First-principles data

H at a subsurface interstitial site of Pt(111), the most weakly bound atom of an adsorbed layer of 10.6 H atoms/nm² (5 per cell), with the others left on the surface, most stable site 2.15 to 4.3 Å deep by r²SCAN+rVV10 on rescaled rev-vdW-DF2 geometries (remark: the same calculation in rev-vdW-DF2 missed its lab check on pure metals) -> energy difference ΔE with respect to H at the surface adsorption site 0.92 eV
subsurface interstitial H in the ferromagnetic Co(0001) slab, the most weakly bound atom of an adsorbed layer of 10.5 H atoms/nm² (5 per cell), with the others left on the surface, most stable site up to 2.15 Å deep by RPBE on rescaled rev-vdW-DF2 geometries (remark: the same calculation in rev-vdW-DF2 missed its lab check on pure metals) -> energy difference ΔE with respect to H at the surface adsorption site 0.58 eV